Simulation summary

monoclinic HfO₂, Ca-N pair (Ca_Hf–N_O), most stable configuration of each charge state by HSE06 (remark: not checked against measurements) => relaxation volume (charge +1, Fermi level at the valence band top) 10.3 Å³, relaxation volume (charge +1, Fermi level at the conduction band bottom) 10.3 Å³
B₂Nb (P6/mmm, #191), O diffusing interstitially, highest-energy transition state of (001) in-plane migration, O neighboring 1 B by r²SCAN (remark: the real crystal is probably full of vacancies, unlike this ideal one; rough, from a coarse k-mesh) => relaxation volume 11.7 Å³